{"compound": "bare Mo(110)", "system": "reaction MoO2Br2 → MoO2Br* + Br* at a full inhibitor layer of acetic acid (bound by AcOH → C2H3O* + O* + ½ H2; 3.9 per nm²), 1.54 nm² cell", "method": "r2SCAN+rVV10", "remark": "an unconfirmed saddle", "reacting Mo-Br distance at the transition state (shorter of two) [Å]": 2.98, "reacting Mo-Br distance at the transition state (longer of two) [Å]": 2.98, "reacting Mo-Mo distance at the transition state [Å]": 2.89}
{"compound": "gaseous SnHI3⁺", "system": "doublet, cation of: hydridotriiodotin", "method": "ωB97X-D3(BJ)", "Sn-H distance [Å]": 1.680, "shortest Sn-I distance (center to ligand) [Å]": 2.562, "longest Sn-I distance (center to ligand) [Å]": 2.680, "smallest H-Sn-I angle [degrees]": 112, "largest H-Sn-I angle [degrees]": 122, "smallest I-Sn-I angle [degrees]": 74}
{"compound": "PCl3 adsorbed on Ru(0001), with a quarter layer of O in hcp hollows (2×2)", "system": "coverage 0.99 per nm², intact", "method": "rev-vdW-DF2", "remark": "not checked against measurements; at best metastable, as a reacted form is lower in r2SCAN+rVV10", "adsorption energy (negative if bound) [eV]": -1.76}
{"compound": "exit-channel complex of the gas-phase IrF6 + SiH2Cl2 → IrClF5 + SiH2ClF ligand exchange", "system": "spin quartet", "method": "ωB97X-D3(BJ)", "entropy at 298 K and 1 bar relative to the separated reactants [J/(mol K)]": -131.2, "F-Si distance (additional bond between the two reactants) [Å]": 1.90, "F-Si Mayer bond order (additional bond between the two reactants)": 0.51, "total Hirshfeld charge on the first reactant's atoms [e]": -0.31, "net spin population on the first reactant's atoms": 2.06}
{"compound": "F monomer on Ti(0001)", "method": "DFT (PBEsol)", "remark": "the program warned about an electronic state", "distance to the nearest Ti atom (at its lowest site) [Å]": 2.07, "height above the clean surface's outermost atom (at its lowest site) [Å]": 1.25, "magnitude of its Hirshfeld spin moment (at its lowest site) [μB]": 0.01, "energy in the hcp hollow less that in the fcc hollow [eV]": 0.230}
{"compound": "AlN", "space_group": "P63mc", "system": "ordered alloy with Zn on 1 of 8 Al sites, wurtzite structure, neutral Al7ZnN8 cell of symmetry P3m1", "method": "RPBE", "mean lattice constant a (of the host's cell) [Å]": 3.160, "mean lattice constant c (of the host's cell) [Å]": 5.116}
{"compound": "MeSO3H adsorbed on β-Si3N4(0001) with 6.0 NH2 and 6.0 NH per nm²", "system": "molecular adsorption, coverage 0.67 nm⁻²", "method": "HSE06-D3//r2SCAN+rVV10", "remark": "not checked against measurements; at best metastable, as a reacted form is lower in r2SCAN+rVV10", "adsorption energy (negative if bound) [eV]": -0.57}
{"compound": "sodium–silicon neutral-atom pair in isolation", "system": "lowest electronic state found, interaction energy divided by the bare nuclear Coulomb repulsion", "method": "scalar-relativistic r2SCAN", "remark": "not checked against measurements", "screening function (0.1 Å apart)": 0.516, "screening function (0.125 Å apart)": 0.453, "screening function (0.15 Å apart)": 0.402, "screening function (0.2 Å apart)": 0.319, "screening function (0.25 Å apart)": 0.252, "screening function (0.3 Å apart)": 0.200}
{"compound": "Ni12YB6", "space_group": "R-3m", "system": "at the r2SCAN equilibrium geometry", "method": "r2SCAN + spin-orbit coupling", "product ρλ of resistivity and mean free path (constant mean free path, along a) [×10⁻¹⁶ Ω m²]": 14.8, "product ρλ of resistivity and mean free path (constant mean free path, along c) [×10⁻¹⁶ Ω m²]": 12.5, "product ρλ of resistivity and mean free path (constant mean free path, from the conductivity's mean over directions) [×10⁻¹⁶ Ω m²]": 13.9}
{"compound": "[001]-axis Σ17 (530) STGB in Si (A4, diamond structure)", "method": "hybrid DFT (HSE06)", "remark": "from thin grains and few k-points, so it can be tenths of an eV off", "calculated band gap [eV]": 1.17, "highest occupied level relative to the bulk valence band maximum [eV]": -0.03, "lowest empty level relative to the bulk conduction band minimum [eV]": 0.00}
{"compound": "gaseous IrCp(NH3)⁻", "system": "doublet, rearranged, anion of: ammine(cyclopentadienyl)iridium", "method": "ωB97X-D3(BJ)", "shortest Ir-C distance [Å]": 2.177, "Ir-N distance [Å]": 2.114}
{"compound": "interstitially incorporated Mo in amorphous SiO2", "system": "Fermi level at the middle of the band gap", "method": "HSE06 on r2SCAN geometries", "remark": "not checked against measurements; a learned potential made the glass", "most stable charge state [e]": 1}
{"compound": "InRuSc2", "space_group": "P4/mmm", "system": "J ⟂ [1-10] within the (110) surface plane, single crystal, Fuchs-Sondheimer-type diffuse surfaces with p = 0", "method": "r2SCAN + a Boltzmann size-effect model", "remark": "not checked against measurements; its bulk resistivity comes from a calculation that missed its lab check", "square-wire resistivity at 295 K (5 nm wide) [μΩ cm]": 20.5, "square-wire resistivity at 295 K (10 nm wide) [μΩ cm]": 14.6, "square-wire resistivity at 295 K (20 nm wide) [μΩ cm]": 11.7}
{"compound": "gas-phase dissociation TaEtCl⁺ (rearranged) → TaEt + Cl⁺", "method": "ωB97M-V//ωB97X-D3(BJ)", "remark": "not checked against measurements", "dissociation energy at 0 K [eV]": 11.15}
{"compound": "an adlayer of atomic Si on W(110)", "system": "1.14 nm² cell", "method": "r2SCAN+rVV10//rev-vdW-DF2", "mean formation energy per adsorbate (0.9 per nm², against SiH4(g) and H2(g)) [eV]": -1.42, "mean formation energy per adsorbate (2.6 per nm², against SiH4(g) and H2(g)) [eV]": -1.47, "mean formation energy per adsorbate (5.3 per nm², against SiH4(g) and H2(g)) [eV]": -1.39, "mean formation energy per adsorbate (10.5 per nm², against SiH4(g) and H2(g)) [eV]": -1.16, "mean formation energy per adsorbate (14.1 per nm², against SiH4(g) and H2(g)) [eV]": -1.01, "mean formation energy per adsorbate (16.7 per nm², against SiH4(g) and H2(g)) [eV]": -0.87}
{"compound": "gaseous GeClBr", "system": "name: bromochlorogermylene", "method": "binary-encounter-Bethe (BEB) theory on Hartree-Fock orbitals with an ωB97M-V threshold", "remark": "not checked against measurements", "peak total electron-impact ionization cross section [Å²]": 10.5, "electron energy at the peak of the ionization cross section [eV]": 62}
{"compound": "F-covered monoclinic HfO2(-111), 18.3 F atoms/nm²", "system": "reaction Hf(acac)3* + F* + Sn(acac)2(g) → Hf(acac)4* + SnF(acac)(g) at a top Hf atom (originally bonded to already come out onto the surface, 6.3 Å from its site, and has 6 F), 1.31 nm² supercell with the surface rebuilt", "method": "HSE06-D3(BJ)//r2SCAN+rVV10", "remark": "not checked against measurements; a state may be metastable; crowded by its periodic images; the surface has many rebuilt forms, and lower ones may exist; the surface is metastable, as it has a lower form", "reaction energy of the ligand's uptake [eV]": 0.48}
{"compound": "Al3Li", "space_group": "Pm-3m", "system": "Li vacancy", "method": "DFT (r2SCAN)", "remark": "not checked against measurements; a lower path may exist", "migration volume [Å³]": 6.6, "Vineyard attempt frequency [THz]": 7.5, "magnitude of the saddle's imaginary frequency [THz]": 3.5}
{"compound": "transition state for gas-phase ligand exchange between SiBr4 and AlH3 to give SiHBr3 and AlH2Br", "system": "singlet pathway, elementary step 1 of 2", "method": "ωB97X-D3(BJ)", "Si-Br distance (bond that the reaction breaks) [Å]": 2.27, "Si-Br Mayer bond order (bond that the reaction breaks)": 0.98, "Al-H distance (bond that the reaction breaks) [Å]": 1.61, "Al-H Mayer bond order (bond that the reaction breaks)": 0.70, "Si-H distance (bond that the reaction forms) [Å]": 2.12, "Si-H Mayer bond order (bond that the reaction forms)": 0.23}
{"compound": "gas-phase dissociative ionization e⁻ + TaCl3(OEt) → TaCl2(OEt) + Cl⁺ + 2 e⁻", "method": "r2SCAN-D4//ωB97X-D3(BJ)", "remark": "not checked against measurements", "thermochemical threshold energy at 0 K [eV]": 17.45}
{"compound": "amorphous SiO2 surface carrying 4.1 × 10¹⁴ OH/cm²", "system": "gain peak (mostly the antisymmetric Si-O stretch of O bonded to two Si) in the infrared difference spectrum (after less before, reacting groups only, field normal to the surface, 20 cm-1 line width) of the step O-H* + SiMe3(NMe2) → O-SiMe2(NMe2)* + CH4, lateral cell size 1.5 nm²", "method": "r2SCAN+rVV10", "remark": "not checked against measurements; one small patch, and a learned potential made the glass; noisy force constants; the product may have lower forms", "infrared intensity gained (per cell, as that of one line of the same height) [km/mol]": 270}
{"compound": "trisilylamine adsorbed on bare RuAl(110)", "system": "coverage 1.00 per nm², reacted: split into Si3NH4 (on Al and Ru) and 5 × H (on Ru), 5 Si-H bonds opened", "method": "vdW-DF2", "remark": "the same calculation in r2SCAN+rVV10 missed its lab check", "reactive adsorption energy from the gas (negative if exothermic) [eV]": -2.76}
{"compound": "Cu", "space_group": "Fm-3m", "system": "B-steps, running along a close-packed direction with triangular microfacets, on the (111) surface, no reconstruction, monolayer-high, from the (553) vicinal surface with 9.5 Å wide terraces", "method": "r2SCAN+rVV10 on rescaled PBEsol geometries", "remark": "this method missed its lab check", "step formation energy per period [meV]": 312, "step formation energy per length [meV/Å]": 123.7}
{"compound": "monoclinic HfO2", "space_group": "P21/c", "system": "Ti on Hf's site next to interstitial O, charge +2, atom: Hf with 8 O at 2.06 to 2.70 Å, 2.7 Å from the defect", "method": "HSE06 ΔSCF on r2SCAN geometries", "remark": "such values missed their lab check, which had only other elements; the frozen core may make Hf's shifts 10 to 20% too large", "core-level Hf 4f binding-energy shift (relative to the perfect crystal) [eV]": 0.40}
{"compound": "unsupported 8-cation-layer slab model of the (01-12) surface of α-Al2O3 (corundum, R-3c)", "system": "orientation given for a 4.8 × 4.8 × 13.0 Å bulk cell, each surface with 1 NH in place of 1 O per 24 Å²", "method": "r2SCAN+rVV10", "remark": "not checked against measurements", "spacing between cation layers 1 and 2 (counted from the surface, mean of both faces) [Å]": 1.286, "spacing between cation layers 2 and 3 (counted from the surface, mean of both faces) [Å]": 2.109, "spacing between cation layers 3 and 4 (counted from the surface, mean of both faces) [Å]": 1.402, "spacing between cation layers 4 and 5 (counted from the surface, mean of both faces) [Å]": 2.060}
{"compound": "gas-phase reaction CH3CH2OH + cyclo[NHSiH2NHSiH2] → CH3CH2OSiH2NHSiH2NH2", "system": "second reactant: a molecular model of a silazane ring of two Si; surface modeled: silicon nitride", "method": "ωB97M-V//ωB97X-D3(BJ)", "remark": "not checked against measurements; a structure keeps a stray imaginary mode", "activation enthalpy at 298 K (from separated reactants, singlet path) [kJ/mol]": 30.5}
{"compound": "Mo6SbS8", "space_group": "R-3", "system": "at the r2SCAN equilibrium geometry", "method": "hybrid DFT (HSE06)", "mean Fermi velocity [×10⁵ m/s]": 2.33}
{"compound": "non-crystalline TiO2 with 4.1 surface OH groups per square nanometer", "system": "bis(ethylcyclopentadienyl)ruthenium adsorbed on a full inhibitor layer of trimethoxy(propyl)silane (bound by Si(nPr)(OMe)3 + H* → SiC5H13O2* + CH4O; 2.0 per nm²), less one molecule per cell,, lateral cell area: 1.46 nm²", "method": "transition-state theory on rev-vdW-DF2//r2SCAN+rVV10", "remark": "not checked against measurements; one patch of a glass that a learned potential made; with estimated vibrations", "Arrhenius activation energy of molecular desorption (250 °C) [eV]": 0.72, "log10 of the rate constant of molecular desorption in s⁻¹ (150 °C)": 9.6, "log10 of the rate constant of molecular desorption in s⁻¹ (250 °C)": 11.3, "log10 of the rate constant of molecular desorption in s⁻¹ (350 °C)": 12.4}
{"compound": "cleavage of adsorbed TiNCl into adsorbed TiCl and one N adatom on the (N,Ti)-terminated (100) face of TiN", "method": "RPBE//rev-vdW-DF2", "remark": "this method puts whole depositions too far uphill", "reaction energy (each species adsorbed separately) [eV]": 3.10}
{"compound": "Si-N hydrolysis reaction, assisted by H2PO4⁻, in aqueous etching of silicon nitride (modeled as a Si(NH2)3-NHSiH3 cluster)", "system": "explicit solvation by 3 further H2O, 1 mol dm⁻³ etchant, by an associative mechanism", "method": "LC-ωPBE-D3(BJ)/SMD//B3LYP-D4", "remark": "this method missed its lab check; another path, with a much lower barrier, may be taken instead; ωB97M-V's Si-N barriers are far below those from measured etch rates", "Gibbs energy barrier at 25 °C (largest rise from the reactants or any minimum reached first) [kJ/mol]": 39.0, "log10 of the Eyring rate per bond in s⁻¹ (25 °C, 1 mol/L of etchant)": 6.0}
{"compound": "amorphous InGaZnO4 with a low mass density of 5.24 g cm⁻³", "system": "H atom (neighbours Zn at 1.66 Å (which has 3 O), In at 1.97 Å (4 O); nearest O at 2.55 and 2.59 Å) at an O vacancy holding one H (charge 0; as H on metal; the missing O was bonded to 1 Ga and 2 Zn; nearest metals Ga at 1.7 Å, Zn at 1.8 Å, Zn at 1.8 Å, In at 3.1 Å and Zn at 3.5 Å)", "method": "HSE06 on r2SCAN geometries", "remark": "a learned potential made the glass; it may ionize in a larger cell; this form is never the stable one in HSE06", "net s spin on the atom (in its PAW sphere) [electrons]": 0.023}
{"compound": "amorphous 2:2:1 indium-gallium-zinc oxide", "system": "Zn atom (bonded to 6 O; to 5 O without the defect; 3.92 Å from the defect) at interstitial H (charge +1; as a hydroxyl; nearest metals Ga at 2.2 Å, Ga at 2.5 Å, Ga at 2.7 Å, In at 2.8 Å and Ga at 3.3 Å)", "method": "DFT (r2SCAN)", "remark": "not checked against measurements; a learned potential made the glass; without the cell's charged background, about 0.2 eV higher per unit of positive charge; with the core hole its sign may differ", "initial-state Zn 1s binding-energy shift (relative to its element's mean in the defect-free film) [eV]": 0.22, "initial-state Zn 1s binding-energy shift (relative to the same atom without the defect) [eV]": 0.07}